Simulation summary

We ran transition-state theory on rev-vdW-DF2//r2SCAN+rVV10 (no better than guessing on published processes) on the initial uptake of bis(ethylcyclopentadienyl)ruthenium after the inhibitor butanal (100 Pa; a full layer wherever it stays) on bare Ru(0001) versus amorphous TiO2 with 4.1 OH per nm² (precursor at 10 Pa) (remark: this method missed its lab check on sticking probabilities; first steps on ideal surfaces, not a film's selectivity; one patch of a glass that a learned potential made; this approach missed its lab check on selectivity; uptake on Ru(0001) is rough; uptake on TiO2 is rough) and found that its log10 of the uptake rate ratio of Ru(0001) to TiO2 at 150 °C is -0.1, its log10 of the uptake rate ratio of Ru(0001) to TiO2 at 250 °C is -1.0 and its log10 of the uptake rate ratio of Ru(0001) to TiO2 at 350 °C is -1.2.